Computed values

We ran LAK on r2SCAN geometries on α-Ga₂O₃ (R-3c) doped with Ti on 3.12% of the Ga sites (1.3×10²¹ cm⁻³) (periodic charge-neutral dopants, lattice of the undoped crystal from r2SCAN, site point group 1, no spin-orbit coupling) (remark: not checked against measurements; another form is close in energy, and other methods may prefer it) and found that its calculated mean energy of the majority-spin Ti d level in the gap (above the valence band edge) is 3.87 eV, its calculated bottom of the majority-spin Ti d level in the gap (above the valence band edge) is 3.86 eV, its calculated top of the majority-spin Ti d level in the gap (above the valence band edge) is 3.87 eV, its filling of the majority-spin Ti d level in the gap is 96 % and its share on Ti of the majority-spin Ti d level in the gap is 88 %.